Simulation summary

Formula; System; Functional; Result
[WOF6]2- in aqueous media; pentagonal bipyramid, spin multiplicity 1; ωB97M-V/SMD//B3LYP-D4 with no outer waters; "lowest Wiberg bond order from W to F 0.46; highest Wiberg bond order from W to F 0.56; Wiberg bond order from W to oxo 1.75"
[WOF3(H2O)2] dissolved in water; distorted octahedral, S = 1/2; ωB97M-V/SMD//B3LYP-D4 with no outer waters; "lowest Wiberg bond order from W to F 0.59; highest Wiberg bond order from W to F 0.62; Wiberg bond order from W to oxo 1.87; lowest Wiberg bond order from W to water 0.21; highest Wiberg bond order from W to water 0.37"
[WF5(H2O)] dissolved in water; octahedral, spin multiplicity 2; ωB97M-V/SMD//B3LYP-D4 with no outer waters; "lowest Wiberg bond order from W to F 0.66; highest Wiberg bond order from W to F 0.79; Wiberg bond order from W to water 0.44"
[WO2F2(H2O)2] dissolved in water; singlet with a distorted octahedral ligand arrangement; ωB97M-V/SMD//B3LYP-D4 with no outer waters; "lowest Wiberg bond order from W to F 0.62; highest Wiberg bond order from W to F 0.63; lowest Wiberg bond order from W to oxo 1.71; highest Wiberg bond order from W to oxo 1.72; lowest Wiberg bond order from W to water 0.21; highest Wiberg bond order from W to water 0.23"